Calculated properties

crystal; case; theory; minimum bond distance r_min(W–W) [Å]; maximum W–W bond length [Å]; surface–adsorbate W–C bond length [Å]
clean (110) surface of tungsten; "surface W atom (bonded to 10 W, and to C of the adsorbate; level with the adsorbate-free surface's top heavy atom) beside intact adsorbed HCOOH, coverage 0.88 × 10¹⁴ cm⁻²"; r2SCAN+rVV10; 2.69; 3.34; 2.19